DFT results

| Crystal | Space group | Method | Result |
|---|---|---|---|
| Ba(BF<sub>4</sub>)(PF<sub>6</sub>) | P-62m, No. 189 | r²SCAN | electron density of states mass 0.65 m_e; effective density of conduction states at 300 K 1.3e+19 per cm³; distance to the next conduction band 0.90 eV; hole mass 35 m_e; hole density of states mass 19 m_e; effective density of valence states at 300 K 2.2e+21 per cm³ |
| C<sub>11</sub>H<sub>13</sub>NO<sub>3</sub>S | P-1, No. 2 | r2SCAN+rVV10 | electron density of states mass 7.8 m_e; effective density of conduction states at 300 K 5.5e+20 per cm³; distance to the next conduction band 0.10 eV; hole mass 11 m_e; hole density of states mass 7.4 m_e; effective density of valence states at 300 K 5.1e+20 per cm³ |
| Tl3UNp2Te6 | C2/m | r2SCAN+rVV10 | electron density of states mass 1.3 m_e; effective density of conduction states at 300 K 3.7e+19 per cm³; distance to the next conduction band of its spin 0.09 eV; distance to the conduction bottom of the other spin 0.55 eV; hole mass 1.0 m_e; hole density of states mass 0.72 m_e |
| Rb<sub>2</sub>CuCl<sub>4</sub> | P4/mmm, No. 123 | r2SCAN+rVV10 | electron density of states mass 24 m_e; effective density of conduction states at 300 K 3e+21 per cm³; distance to the next conduction band of its spin 2.77 eV; hole mass 12 m_e; hole density of states mass 13 m_e; effective density of valence states at 300 K 1.1e+21 per cm³ |